First-principles data

compound  space group  functional  Ca 3d partial density of states at the Fermi level per eV per Ca atom  Pt 5d partial density of states at the Fermi level per eV per Pt atom  Ga 4s partial density of states at the Fermi level per eV per Ga atom  Ga 4p partial density of states at the Fermi level per eV per Ga atom  Al 3p partial density of states at the Fermi level per eV per Al atom
CaPt₂GaAl  I4̄m2  DFT (r2SCAN)  0.31  0.23  0.070  0.39  0.37